DFT results

Calculations on adsorbed CH3C(O)O on Ru(10-11) with rev-vdW-DF2 (remark: this method missed its lab check) yield a reaction energy to form it from the gases CH4, H2O and H2 of 0.81 eV.

Calculations on adsorbed CCHCHCHCC on Mo(111) with rev-vdW-DF2 (remark: this method missed its lab check) yield a formation energy w.r.t. CH4(g) + H2(g) of 4.67 eV.

Calculations on cyclo-C(CF3)CHC(CF3)OSiHO adsorbed on Ir(111) with RPBE//rev-vdW-DF2 (remark: the same calculation in rev-vdW-DF2 missed its lab check) yield an E_form relative to HF, CH4, H2O, SiH4 and H2 gases of 9.65 eV.

With DD-PBE0, we obtain for a single O2 molecule in an interstitial position in low-density (4.75 g/cm³) amorphous InGaZnO4 (EF = E_CBM, with respect to O2(g), site bordering a void, geometry at charge 0: spin-triplet O2, both O atoms without metal bonds) (remark: a learned potential made the glass; not checked against measurements, and a related check on crystals missed; without dispersion; one site in one model; includes a lasting rearrangement of the glass) a defect formation energy E^f[X^q] for q = -2 of -1.45 eV.

Calculations on Rh(chd) adsorbed on Rh(111) (chd: 1,3-cyclohexadiene) with r2SCAN+rVV10//rev-vdW-DF2 (remark: the same calculation in rev-vdW-DF2 missed its lab check; the slab's lower magnetic state isn't used) yield an E_f [reference phases: Rh(s), CH4(g), H2(g)] of 6.17 eV.